Calculated properties

## zinc-blende beryllium sulphide (F-43m), +1.5% biaxial strain parallel to (110), zero out-of-plane strain
DFT-r2SCAN results
energy relative to the unstrained cell: 4.668 meV/atom
mean in-plane stress, positive in tension: 3.482 GPa

## Zr<sub>3</sub>Mo<sub>2</sub> (R-3m), keeping the Ti<sub>3</sub>Mo<sub>2</sub> lattice
DFT-PBEsol results
resistivity from phonons at 300 K (in the basal plane): 29.78 μΩ cm
resistivity from phonons at 300 K (along c): 21.29 μΩ cm
electron-phonon coupling constant λ: 0.948
electrons' mean free path at 300 K: 2.971 nm

## Cr<sub>5</sub>S<sub>4</sub> (I4/m)
r²SCAN+rVV10 results
remark: not the ground state
density of states within about 0.2 eV of the Fermi level: 0.540 states/eV per atom
spin polarisation near the Fermi level: 56.36 %
largest spin moment on one atom: 3.675 μB

## CaSn<sub>2</sub> (P-3m1), +4.5% axial strain in the [11-20] direction
DFT (LDA) results
remark: without LO-TO splitting
highest zone-center phonon: 165 cm-1

## AlPbP (P3m1)
PET-MAD-S 1.6 (machine-learned potential) results
lowest optical phonon at the zone centre (negative if imaginary): 31.91 cm⁻¹

## Fe<sub>5</sub>Ru (Cmmm)
DFT-PBEsol results
lowest optical phonon at the zone centre (negative if imaginary): 163.7 cm⁻¹

## SnGe (C2/m), 6 GPa
DFT-PBEsol results
remark: without LO-TO splitting
highest zone-center phonon: 297 cm-1

## MgCdSTe (R3m)
DFT-HSE06 results
calculated band gap: 1.60 eV

## Cd<sub>5</sub>ZnSeS<sub>3</sub>Te<sub>2</sub> (Cm), -2% equibiaxial strain in (010)
DFT-r2SCAN results
lowest optical phonon at the zone centre (negative if imaginary): 31.97 cm⁻¹

## SrNb<sub>2</sub>O<sub>6</sub> (strontium metaniobate) (C2/m)
DFT-PBEsol results
bulk modulus: 95 GPa

## HfV2C2 (Immm)
RPA@r²SCAN results
formation energy: -0.67 eV/atom

## CaIrRuGe<sub>2</sub> (I-4m2)
DFT-HSE06 results
remark: without LO-TO splitting
highest zone-center phonon: 280 cm-1

## YCoIn<sub>2</sub> (Cmcm)
DFT-r2SCAN results
lowest optical phonon at the zone centre (negative if imaginary): 86.07 cm⁻¹

## Zn<sub>3</sub>TeN<sub>4</sub> (I-42m)
PET-OMat-S (machine-learned potential) results
bulk modulus: 129 GPa

## Na<sub>2</sub>AgAsS<sub>4</sub> (I-4)
DFT-r2SCAN results
lowest optical phonon at the zone centre (negative if imaginary): 31.70 cm⁻¹
mean electronic relative permittivity: 4.918
long-wavelength refractive index (mean over directions): 2.218

## W<sub>2</sub>InSi<sub>3</sub> (P4mm)
DFT-r2SCAN results
mean distance to the nearest neighbour: 2.608 Å
lattice constant a: 3.242 Å
lattice constant c: 8.604 Å
mean distance from the In site to its 10 nearest neighbours: 2.909 Å

## As<sub>5</sub>AlN<sub>3</sub>P<sub>3</sub> (P3m1)
DFT-r2SCAN results
formation energy: 0.40 eV/atom

## Ga<sub>4</sub>AlP<sub>2</sub>As<sub>3</sub> (R3m)
DFT-r2SCAN results
lowest optical phonon at the zone centre (negative if imaginary): 48.64 cm⁻¹

## TiIr (Cmmm), +1.5% equibiaxial strain in (001)
DFT-PBEsol results
lowest optical phonon at the zone centre (negative if imaginary): 96.23 cm⁻¹

## WMoRh2 (I4/mmm)
rMS-RPBEl results
volume: 14.5 Å³/atom

## InSn (P-1)
DFT (LDA) results
density of states within about 0.2 eV of the Fermi level: 0.483 states/eV per atom
mean Fermi velocity: 12.76 10⁵ m/s

## Zr<sub>2</sub>IrPtCu<sub>2</sub>Al<sub>2</sub> (P-4m2)
r²SCAN+SOC results
calculated band gap: 0.00 eV

## Pb<sub>4</sub>Hg<sub>2</sub>Se<sub>5</sub>Te (P-3m1)
DFT-PBEsol results
remark: without LO-TO splitting
highest zone-center phonon: 148 cm-1

## Mg<sub>2</sub>ScAg (F-43m)
DFT-r2SCAN results
electron-phonon coupling constant λ: 0.224
electrons' mean free path at 300 K: 9.822 nm